Simulation summary

Rb2ZnSiTe4(110) surface (No. 121) was studied in r²SCAN, where its ionization potential equals 3.15 eV.
perovskite YFeO3 was studied in r²SCAN+U, at 0 K, by one route, where its spontaneous electric polarisation (Ps) equals 0 μC cm⁻².